Simulation summary

PBE gives a sheet of ZnIn2S4 (+2.4% biaxial strain in its plane) (remark: without LO-TO splitting) a highest phonon wavenumber at q = 0 (without LO–TO splitting) of 354 1/cm.

PBEsol predicts that CdSrAsBr (space group Pmm2, #25) (in the SrCdAsI lattice) (remark: without LO-TO splitting) has a highest phonon wavenumber at q = 0 (without LO–TO splitting) of 241 1/cm.

SevenNet-l3i5 (machine-learned potential) gives W3Hf3Si2C4 (space group P3m1, #156) (remark: without LO-TO splitting) a highest phonon wavenumber at q = 0 (without LO–TO splitting) of 587 1/cm.

Stillinger-Weber (force field) gives Hg2SSe (space group P3m1, #156) ((0001)-plane biaxial strain: -3.6%, cell clamped out of plane) (remark: without LO-TO splitting) a highest phonon wavenumber at q = 0 (without LO–TO splitting) of 360 1/cm.